Simulation summary

r²SCAN predicts that TiLa2O5 (space group Pnma, no. 62) (+2% (010) biaxial strain, out-of-plane dimension fixed) has an E_strain of 8.943 meV per atom and a mean in-plane stress σ∥ (positive = tensile) of 4.729 GPa.

HSE06@PBE predicts that SnKP (space group P6_3mc, no. 186) (lattice fixed to that of KSnAs) has a theoretical minimum direct band gap of 0.801 eV.

MACE-MPA-0+D3(BJ) (machine-learned potential) predicts that Li3SbTe4 (space group P-43m) has a longitudinal sound velocity vl (polycrystalline) of 1.232 km/s, an aggregate shear-wave velocity VS of 0.741 km/s and an elastic-constant Debye temperature TD of 79.04 K.

MACE-MPA-0 (machine-learned potential) gives SnInAu6 (space group P4/mmm, no. 123) a formation enthalpy of -0.06 eV/atom.

MEAM (force field) gives μ-Fe7Nb6 a volume of 14.4 Å³ per atom.

optB88-vdW gives PbBrI (space group R3m, no. 160) ((0001) in-plane biaxial strain of +2.4%) an E_strain of 3.477 meV per atom and a mean in-plane stress σ∥ (positive = tensile) of 0.559 GPa.

EAM (force field) predicts that CoAl (space group Pmm2) (-1.5% uniaxial strain along [001]) (remark: doubtful: it relaxed to a cell whose proportions differ from the given one's by over 8%) has a volume of 11.9 Å³ per atom.

LDA predicts that NiNa2O2 (space group Immm, no. 71) (+3% uniaxial strain parallel to [100]) (remark: without LO-TO splitting) has a highest phonon wavenumber at q = 0 (without LO–TO splitting) of 610 cm^-1.

In experiments on unstrained ZnGeN2 (Pna21), the band gap is 3.4 eV (photoluminescence). PBE0 predicts that ZnGeN2 (space group R3m, no. 160) (+2.25% shear, axes [11-20] and [1-100]) (remark: doubtful: the step to a band edge, which was taken from another method's bands, may not hold here) has a theoretical energy gap of 0.90 eV.

rev-vdW-DF2 gives GeSi5C5Sn (space group P3m1, no. 156) a volume of 13.0 Å³ per atom.

LDA predicts that a sheet of VWTe4 (remark: doubtful) has an electron work function of 5.00 eV.

r2SCAN+rVV10 predicts that YAl2N3 (space group P-3m1) has an average electron effective mass of 0.38 mₑ.

In the lab, unstrained HfO2 (phase not stated) shows a band gap of 5.8 eV (approximate value). optB88-vdW predicts that HfO2 (space group P2_1/c, no. 14) (lattice fixed to that of TiO2) has a theoretical energy gap of 4.83 eV.

PET-OMAD-S (machine-learned potential) predicts that SiO2 (space group Cmcm, no. 63) ((100) in-plane biaxial strain of -0.5%) has an E_strain of 0.093 meV per atom and a mean in-plane stress σ∥ (positive = tensile) of -0.173 GPa.

GGA-PBEsol gives a sheet of CrOCl (+0.8% biaxial strain in its plane) an ionization potential of 5.60 eV.

WC gives L12 Cu3Pd (+2% (111) biaxial strain, out-of-plane dimension fixed) a near-Fermi-level density of states (DOS, window half-width ≈ 0.2 eV) of 0.373 states/eV per atom, an average band velocity magnitude at EF of 6.311 10⁵ m/s, an E_strain of 9.514 meV per atom and a mean in-plane stress σ∥ (positive = tensile) of 7.070 GPa.

RPBE predicts that Cr2V (space group P-3m1, no. 164) has an electronic density of states at the Fermi level N(EF) of 1.045 states/eV per atom and an average band velocity magnitude at EF of 3.652 10⁵ m/s.

GGA-PBE predicts that ordered Mg0.5Zn0.5O (space group P3m1, no. 156) has a directionally averaged hole effective mass (harmonic mean) of 0.857 mₑ.

GGA-PBEsol gives AlNiLi2O4 (space group C2/m, no. 12) a volume of 8.1 Å³ per atom.

MACE-MPA-0 (machine-learned potential) predicts that CrTi3Zr3N7 (space group Cm, no. 8) has a lowest q = 0 optical phonon frequency ν_opt (minus sign if imaginary) of 121.1 cm^-1.

GGA-PBEsol predicts that ZnCdMgO3 (space group P-3m1, no. 164) ((11-20) in-plane biaxial strain of +2%) has a volume of 10.9 Å³ per atom.

GFN1-xTB (tight binding) gives ordered Si0.5Ge0.5 (space group P2_1/m, no. 11) ((001) in-plane biaxial strain of -2%) a volume of 22.5 Å³ per atom.

PBE+D4 predicts that Ga7P4Sb3 (space group Cm) (Cm order with 33% unlike pairs) (remark: doubtful: it includes the strain energy of another functional's geometry) has a formation enthalpy of -0.20 eV/atom.

LDA predicts that ordered Sn1.5Ge0.5SiN4 (space group Pm, no. 6) (+1.5% (100) biaxial strain, out-of-plane dimension fixed) (remark: doubtful) has a directionally averaged hole effective mass (harmonic mean) of 1.774 mₑ.

GGA-PBEsol predicts that tetragonal WO3 (space group P4/nmm, no. 129) (uniaxial strain ∥ [001]: +2.25%, transverse dimensions constant) has a lowest q = 0 optical phonon frequency ν_opt (minus sign if imaginary) of -134.0 cm^-1.

PBE+U predicts that VCoSnO4 (space group Imma, no. 74) has a formation enthalpy of -1.76 eV/atom.

r²SCAN predicts that ordered Si0.25Ge1.75Mo (space group Pm, no. 6) has a formation enthalpy of -0.18 eV/atom.

MACE-MPA-0 (machine-learned potential) gives CuIrTi2 (space group P4/mmm, no. 123) a lowest q = 0 optical phonon frequency ν_opt (minus sign if imaginary) of 92.25 cm^-1.

LDA+U+SOC predicts that half-Heusler CoTiSb (space group F-43m, no. 216) (P = 6 GPa) has a lowest q = 0 optical phonon frequency ν_opt (minus sign if imaginary) of 259.6 cm^-1.

GGA-PBEsol predicts that a sheet of CdCl2 (in-plane uniaxial ε = +3%, ⊥ shortest lattice translation, other dimensions kept constant) has an electron affinity χ of 4.00 eV.

r²SCAN gives In2Pb3O6 (space group I4/mmm, no. 139) an average electron effective mass of 0.49 mₑ.

GGA-PBE gives t-ZrO2 ((001) in-plane biaxial strain of -3.6%) an E_strain of 52.77 meV per atom and a mean in-plane stress σ∥ (positive = tensile) of -21.23 GPa.